Computed values

bare Ru(0001) versus amorphous SiO2 with 4.1 OH per nm², initial uptake of (benzene)(1,3-cyclohexadiene)ruthenium after the inhibitor (dimethylamino)trimethylsilane (100 Pa; a full layer wherever it stays), precursor at 10 Pa | transition-state theory on r2SCAN+rVV10 (no better than guessing on published processes) (remark: this method missed its lab check on sticking probabilities; first steps on ideal surfaces, not a film's selectivity; one patch of a glass that a learned potential made; the limits are for a further step that takes 1 s or no time; the slab has a lower form; this approach missed its lab check on selectivity; uptake on Ru(0001) may be too high; uptake on SiO2 is rough) | lower estimate of log10 of the relative uptake rate, Ru(0001) vs. SiO2, at T = 150 °C: 39.9 | lower estimate of log10 of the relative uptake rate, Ru(0001) vs. SiO2, at T = 250 °C: 33.3 | upper bound of log_10(r_Ru(0001)/r_SiO2), r = uptake rate, at 150 °C: 48.5 | upper bound of log_10(r_Ru(0001)/r_SiO2), r = uptake rate, at 250 °C: 42.9